surface step Ru(acac)3* → Ru(CH3C(O)CHC(CH2)O)(acac)2* + H* on a slab of Ru(0001) carrying 15.7 preadsorbed Si atoms per nm², 1.59 nm² cell, acac: acetylacetonate
functional: rev-vdW-DF2
remark: the search may have missed a lower arrangement of the layer
C-H distance in the transition state (breaking bond): 1.64 Å
magnitude of the transition state's imaginary frequency (rigid slab): 551 cm-1
net Bader charge on the adsorbate in the transition state: -0.96 e
zero-point correction to the forward barrier: -0.16 eV